Computed values

Q: What does HSE06+D3 give for Br1 O1 Sr1 (C2/m) (remark: without LO-TO splitting)?
A: The highest zone-center phonon frequency is 921 cm-1.

Task: estimate the HSE03 result for I6 Rb3 Y1 (R-3) (remark: without LO-TO splitting).
Answer: highest zone-center phonon frequency 154 cm-1

Task: estimate the MACE-MPA-0 (machine-learned potential) result for Se1 Ti1 Y1 (P4/nmm) (remark: without LO-TO splitting).
Answer: highest zone-center phonon frequency 212 cm-1

Q: What does HSE06 give for La2 Sc1 Sn2 (Immm) (remark: without LO-TO splitting)?
A: The highest zone-center phonon frequency is 239 cm-1.

Q: What does r2SCAN give for Cd1 O6 Se1 Zr1 (P312) (remark: without LO-TO splitting)?
A: The highest zone-center phonon frequency is 690 cm-1.

Task: estimate the PBEsol result for Ag2 S3 (Fdd2) (remark: without LO-TO splitting).
Answer: highest zone-center phonon frequency 440 cm-1

Q: What does r2SCAN give for Au3 Hf2 (P4/nmm) (remark: without LO-TO splitting)?
A: The highest zone-center phonon frequency is 166 cm-1.

Task: estimate the PBEsol result for Ca1 Cl1 H1 S1 (P6_3mc) (remark: without LO-TO splitting).
Answer: highest zone-center phonon frequency 2629 cm-1

Q: What does r2SCAN give for Ag1 Cr1 Ni2 (P4/mmm) (P = 10 GPa) (remark: without LO-TO splitting)?
A: The highest zone-center phonon frequency is 328 cm-1.

Task: estimate the PBEsol result for Li3 P1 (Pm-3n) (remark: without LO-TO splitting).
Answer: highest zone-center phonon frequency 594 cm-1

Q: What does optB88-vdW give for PbHgSeTe (P-6m2) (on the lattice of SnHgSeTe) (remark: without LO-TO splitting)?
A: The highest zone-center phonon frequency is 144 cm-1.

Task: estimate the PET-OMat-S (machine-learned potential) result for Bi2O2Se (I4/mmm) (+3% biaxial strain in the (100) plane) (remark: without LO-TO splitting).
Answer: highest zone-center phonon frequency 402 cm-1